With r2SCAN, we obtain for Sc substituting for Ta in TiNb2TaC4 in P2/m (1 in 4) a unit-cell edge length a of 5.446 Å, a unit cell dimension b of 3.146 Å, a unit cell dimension c of 5.451 Å, an avg. dopant–NN distance (6 neighbors) of 2.254 Å and a relative change in volume per atom of 0.484 %.

Calculations on a neutral Al vacancy (V_Al) in hexagonal AlGa2N3 in P63mc (cell size N_atoms = 48) with r2SCAN yield a net spin magnetic moment per cell of 3 μB and a maximum local spin moment of 0.598 μB.

With PBE, we obtain for a neutral O interstitial defect (O_i) in rhombohedral TiZrN2 in R-3m (cell size N_atoms = 28) an electronic density of states near the Fermi level (within about 0.4 eV) of 0.355 states/eV per atom.

Calculations on the (11-20) face of trigonal ZnCdSrAs2 in P3m1 (8.6 Å thick) with HSE06@PBE yield a calculated E_gap of 1.20 eV.